Within a calculation of effective masses (r2SCAN on HSE06's structure, without spin-orbit coupling), ordered Hg₀.₂₅Zn₀.₇₅Se in Pmm2 is found to have a hole mass in the lightest direction of 0.26 mₑ, a hole mass in the heaviest direction of 6.75 mₑ, a holes' distance to the next band at their edge of 0.07 eV, an electrons' least distance to the next band, among the states near their edge of 2.06 eV, a holes' least distance to the next band, among the states near their edge of 0.02 eV and a mean mass of the heavier carrier in r2SCAN of 0.59 mₑ. ordered Mg₀.₅Cd₀.₅TiO₃ in R3 was studied in a calculation of effective masses (r2SCAN on HSE06's structure, without spin-orbit coupling), where its hole mass in the lightest direction equals 1.39 mₑ, its hole mass in the heaviest direction equals 2.40 mₑ, its holes' distance to the next band at their edge equals 0.27 eV, its electrons' least distance to the next band, among the states near their edge equals 0.14 eV and its holes' least distance to the next band, among the states near their edge equals 0.04 eV. delafossite AgAlO₂ in R-3m was studied in a calculation of effective masses (r2SCAN on HSE06's structure, without spin-orbit coupling), where its hole mass in the lightest direction equals 1.31 mₑ, its hole mass in the heaviest direction equals 1.51 mₑ, its holes' distance to the next band at their edge equals 1.61 eV, its electrons' least distance to the next band, among the states near their edge equals 4.74 eV, its holes' least distance to the next band, among the states near their edge equals 1.37 eV and its distance from the electrons' edge to the other spin's equals 0.00 eV. Within a calculation of effective masses (r2SCAN on HSE06's structure, without spin-orbit coupling), AsCa₂S₂Sc in I4/mmm is found to have a hole mass in the lightest direction of 0.11 mₑ, a hole mass in the heaviest direction of 1.96 mₑ, a holes' distance to the next band at their edge of 0.00 eV, an electrons' least distance to the next band, among the states near their edge of 1.07 eV, a holes' least distance to the next band, among the states near their edge of 0.00 eV and a distance from the electrons' edge to the other spin's of 0.00 eV. Within a calculation of effective masses (r2SCAN on HSE06+D3's structure, without spin-orbit coupling), AgAuBr₂ in Pccm is found to have a hole mass in the lightest direction of 0.24 mₑ, a hole mass in the heaviest direction of 1.04 mₑ, a density-of-states mass of the holes of 0.61 mₑ, a holes' distance to the next band at their edge of 0.80 eV and a holes' least distance to the next band, among the states near their edge of 0.72 eV. Cs₂O in P-3m1 was studied in a calculation of effective masses (r2SCAN on HSE06+D3's structure, without spin-orbit coupling), where its hole mass in the lightest direction equals 1.18 mₑ, its hole mass in the heaviest direction equals 1.82 mₑ, its holes' distance to the next band at their edge equals 0.45 eV, its electrons' least distance to the next band, among the states near their edge equals 1.80 eV, its holes' least distance to the next band, among the states near their edge equals 0.19 eV and its mean mass of the heavier carrier in r2SCAN equals 1.54 mₑ. LiGe2Cl3 in P-3m1 was studied in r2SCAN+D4, where its hole mass in the lightest direction equals 0.39 mₑ, its holes' distance to the next band at their edge equals 0.00 eV and its mean electron mass within the layers equals 0.05 mₑ. Within a calculation of effective masses (r2SCAN on HSE06's structure, without spin-orbit coupling), ilmenite-type O₃SiZn in R-3 is found to have a hole mass in the lightest direction of 2.07 mₑ, a hole mass in the heaviest direction of 4.92 mₑ, a holes' distance to the next band at their edge of 0.16 eV, an electrons' least distance to the next band, among the states near their edge of 3.17 eV and a holes' least distance to the next band, among the states near their edge of 0.00 eV. Within a calculation of effective masses (r2SCAN on HSE06's structure, without spin-orbit coupling), Cu4TiTe4 in P-43m is found to have a hole mass in the lightest direction of 0.757 mₑ, a hole mass in the heaviest direction of 0.757 mₑ and a holes' distance to the next band at their edge of 0.00 eV. CrLiNi₂O₄ in P2/m was studied in r2SCAN+U, where its hole mass in the lightest direction equals 0.86 mₑ, its hole mass in the heaviest direction equals 3.40 mₑ and its holes' distance to the next band at their edge equals 0.71 eV. GaLiO₂ in I-42d was studied in a calculation of effective masses (r2SCAN on HSE06's structure, without spin-orbit coupling), where its hole mass in the lightest direction equals 2.05 mₑ, its hole mass in the heaviest direction equals 2.48 mₑ, its holes' distance to the next band at their edge equals 0.00 eV, its electrons' least distance to the next band, among the states near their edge equals 3.03 eV and its holes' least distance to the next band, among the states near their edge equals 0.00 eV. Within a calculation of effective masses (r2SCAN on HSE06's structure, without spin-orbit coupling), Ag₂CO₃ in P2₁/m is found to have a hole mass in the lightest direction of 0.85 mₑ, a holes' distance to the next band at their edge of 1.34 eV, a least vertical distance from the electrons' band to the next, near its edge, in r2SCAN of 1.60 eV, a holes' least distance to the next band, among the states near their edge of 0.81 eV, a distance from the electrons' edge to the other spin's of 0.00 eV and a distance from the holes' edge to the other spin's of 0.00 eV. Mg₄PS₄Sc in P4₂/m was studied in a calculation of effective masses (r2SCAN on HSE06's structure, without spin-orbit coupling), where its hole mass in the lightest direction equals 0.19 mₑ, its hole mass in the heaviest direction equals 32.91 mₑ, its holes' distance to the next band at their edge equals 0.33 eV, its electrons' least distance to the next band, among the states near their edge equals 0.22 eV, its holes' least distance to the next band, among the states near their edge equals 0.25 eV and its distance from the electrons' edge to the other spin's equals 0.00 eV. Within a calculation of effective masses (r2SCAN on HSE06+D3's structure, without spin-orbit coupling), tetragonal BiOI in P4/nmm is found to have a hole mass in the lightest direction of 0.60 mₑ, a hole mass in the heaviest direction of 4.32 mₑ, a holes' distance to the next band at their edge of 0.26 eV, an electrons' least distance to the next band, among the states near their edge of 0.67 eV and a holes' least distance to the next band, among the states near their edge of 0.00 eV. AuCa₃Na₂Sb₃ in Imm2 was studied in a calculation of effective masses (r2SCAN on HSE06's structure, without spin-orbit coupling), where its hole mass in the lightest direction equals 0.50 mₑ, its hole mass in the heaviest direction equals 7.85 mₑ, its holes' distance to the next band at their edge equals 0.12 eV, its electrons' least distance to the next band, among the states near their edge equals 0.44 eV, its holes' least distance to the next band, among the states near their edge equals 0.03 eV and its mean mass of the heavier carrier in r2SCAN equals 1.23 mₑ. In experiments on SSn (orthorhombic, Pnma), the hole mass is 0.95 m_e (density-of-states). Within a calculation of effective masses (r2SCAN on HSE06+D3's structure, without spin-orbit coupling), SSn in C2/m is found to have a hole mass in the lightest direction of 0.15 mₑ, a hole mass in the heaviest direction of 0.54 mₑ, a holes' distance to the next band at their edge of 0.71 eV, an electrons' least distance to the next band, among the states near their edge of 2.44 eV and a holes' least distance to the next band, among the states near their edge of 0.52 eV. Within a calculation of effective masses (r2SCAN on HSE06's structure, without spin-orbit coupling), O₄SbTa in C2/c is found to have a hole mass in the lightest direction of 0.57 mₑ, a hole mass in the heaviest direction of 1.57 mₑ, a holes' distance to the next band at their edge of 1.22 eV, an electrons' least distance to the next band, among the states near their edge of 0.03 eV and a holes' least distance to the next band, among the states near their edge of 0.96 eV. LiInO2 in R-3m was studied in a calculation of effective masses (r2SCAN on HSE06's structure, without spin-orbit coupling), where its hole mass in the lightest direction equals 1.13 mₑ, its hole mass in the heaviest direction equals 2.14 mₑ, its holes' distance to the next band at their edge equals 0.07 eV, its electrons' least distance to the next band, among the states near their edge equals 3.27 eV and its holes' least distance to the next band, among the states near their edge equals 0.00 eV. As₂Ba₂Zn in Ibam was studied in a calculation of effective masses (r2SCAN on HSE06's structure, without spin-orbit coupling), where its hole mass in the lightest direction equals 0.26 mₑ, its hole mass in the heaviest direction equals 1.86 mₑ, its holes' distance to the next band at their edge equals 0.23 eV, its electrons' least distance to the next band, among the states near their edge equals 0.05 eV, its holes' least distance to the next band, among the states near their edge equals 0.00 eV and its mean mass of the heavier carrier in r2SCAN equals 0.60 mₑ. Mg3ZnO4 in Pm-3m was studied in a calculation of effective masses (r2SCAN on HSE06's structure, without spin-orbit coupling), where its hole mass in the lightest direction equals 0.92 mₑ, its hole mass in the heaviest direction equals 0.92 mₑ, its holes' distance to the next band at their edge equals 1.85 eV, its electrons' least distance to the next band, among the states near their edge equals 3.91 eV and its holes' least distance to the next band, among the states near their edge equals 0.00 eV. Within a calculation of effective masses (r2SCAN on HSE06's structure, without spin-orbit coupling), AlCd₂SbSe₂ in Imm2 is found to have a hole mass in the lightest direction of 0.14 mₑ, a hole mass in the heaviest direction of 14.39 mₑ, a holes' distance to the next band at their edge of 0.30 eV, an electrons' least distance to the next band, among the states near their edge of 1.80 eV, a holes' least distance to the next band, among the states near their edge of 0.22 eV and a mean mass of the heavier carrier in r2SCAN of 0.36 mₑ. Within r2SCAN+D4, alpha-O₃W in P4/nmm is found to have a hole mass in the lightest direction of 1.07 mₑ and a holes' distance to the next band at their edge of 0.37 eV. Within a calculation of effective masses (r2SCAN on HSE06+D3's structure, without spin-orbit coupling), GaInS₃ in Cmc2₁ is found to have a hole mass in the lightest direction of 0.52 mₑ, a hole mass in the heaviest direction of 2.53 mₑ, a holes' distance to the next band at their edge of 0.57 eV, an electrons' least distance to the next band, among the states near their edge of 0.39 eV, a holes' least distance to the next band, among the states near their edge of 0.00 eV and a distance from the electrons' edge to the other spin's of 0.00 eV. AgAuH₆K₂ in I4/mmm was studied in a calculation of effective masses (r2SCAN on HSE06's structure, without spin-orbit coupling), where its hole mass in the lightest direction equals 0.28 mₑ, its hole mass in the heaviest direction equals 0.80 mₑ, its holes' distance to the next band at their edge equals 1.98 eV, its electrons' least distance to the next band, among the states near their edge equals 0.99 eV, its holes' least distance to the next band, among the states near their edge equals 1.74 eV and its mean mass of the heavier carrier in r2SCAN equals 0.64 mₑ. ordered Mg₀.₅Zn₀.₅O in P-6m2 was studied in a calculation of effective masses (r2SCAN on HSE06's structure, without spin-orbit coupling), where its hole mass in the lightest direction equals 0.47 mₑ, its hole mass in the heaviest direction equals 2.87 mₑ, its holes' distance to the next band at their edge equals 1.57 eV, its electrons' least distance to the next band, among the states near their edge equals 5.00 eV and its holes' least distance to the next band, among the states near their edge equals 1.50 eV. NaAg3O2 in Ibam was studied in a calculation of effective masses (r2SCAN on HSE06's structure, without spin-orbit coupling), where its hole mass in the lightest direction equals 0.71 mₑ, its hole mass in the heaviest direction equals 5.30 mₑ, its holes' distance to the next band at their edge equals 0.05 eV, its electrons' least distance to the next band, among the states near their edge equals 1.24 eV, its holes' least distance to the next band, among the states near their edge equals 0.01 eV and its mean mass of the heavier carrier in r2SCAN equals 1.15 mₑ. O₃SnTi in R-3 was studied in a calculation of effective masses (r2SCAN on HSE06's structure, without spin-orbit coupling), where its hole mass in the lightest direction equals 0.47 mₑ, its hole mass in the heaviest direction equals 0.68 mₑ, its holes' distance to the next band at their edge equals 2.08 eV, its electrons' least distance to the next band, among the states near their edge equals 0.06 eV and its holes' least distance to the next band, among the states near their edge equals 1.95 eV. Bi₄O₂₄SbSr₈Ta₃ in P-1 was studied in a calculation of effective masses (r2SCAN on HSE06's structure, without spin-orbit coupling), where its hole mass in the lightest direction equals 0.83 mₑ, its hole mass in the heaviest direction equals 2.79 mₑ, its holes' distance to the next band at their edge equals 0.03 eV, its electrons' least distance to the next band, among the states near their edge equals 0.64 eV, its holes' least distance to the next band, among the states near their edge equals 0.00 eV and its distance from the electrons' edge to the other spin's equals 0.00 eV. IInSe in Pnma was studied in a calculation of effective masses (r2SCAN on HSE06+D3's structure, without spin-orbit coupling), where its hole mass in the lightest direction equals 0.35 mₑ, its hole mass in the heaviest direction equals 15.76 mₑ, its holes' distance to the next band at their edge equals 0.03 eV, its electrons' least distance to the next band, among the states near their edge equals 0.58 eV and its holes' least distance to the next band, among the states near their edge equals 0.00 eV. Within a calculation of effective masses (r2SCAN on HSE06+D3's structure, without spin-orbit coupling), ordered TeI₀.₅Cl₀.₅ in C2/m is found to have a hole mass in the lightest direction of 0.71 mₑ, a hole mass in the heaviest direction of 1.71 mₑ, a holes' distance to the next band at their edge of 0.21 eV, an electrons' least distance to the next band, among the states near their edge of 0.32 eV, a holes' least distance to the next band, among the states near their edge of 0.00 eV and a mean mass of the heavier carrier in r2SCAN of 1.14 mₑ. LiLuO2 in I41/amd was studied in a calculation of effective masses (r2SCAN on HSE06's structure, without spin-orbit coupling), where its hole mass in the lightest direction equals 0.826 mₑ, its hole mass in the heaviest direction equals 11.497 mₑ and its holes' distance to the next band at their edge equals 0.00 eV. Within r²SCAN, ordered CdSiSb₀.₄As₁.₆ in I-4 is found to have a hole mass in the lightest direction of 0.20 mₑ, a hole mass in the heaviest direction of 0.46 mₑ, a density-of-states mass of the holes of 0.35 mₑ, a holes' distance to the next band at their edge of 0.22 eV, a holes' least distance to the next band, among the states near their edge of 0.15 eV and a distance from the holes' edge to the other spin's of 0.00 eV.